* amorphous InGaZnO4 (cooled at 3 K/ps), O atom (neighbours Ga at 1.94 Å (which has 5 O), Zn at 2.01 Å (4 O), In at 2.06 Å (4 O); 2.79 Å from the defect) at an O vacancy (charge 0; the missing O was bonded to 1 Ga and 2 Zn; nearest metals Ga at 1.4 Å, Zn at 1.8 Å, Zn at 1.9 Å, Ga at 2.9 Å and Ga at 3.0 Å), 1 eV broadening, energy scale calibrated to ZnO's measured peak: r²SCAN with half a core hole (remark: not checked against measurements; a learned potential made the glass) O K-edge absorption cross section at the 1st of 2 peaks 0.81 Mb, maximum cross-section σ_max of O K-edge absorption peak 2 of 2 1.10 Mb